perovskite CaNbO3; r²SCAN; D(E) averaged from about 0.4 eV below to about 0.4 eV above EF 0.353 states/eV per atom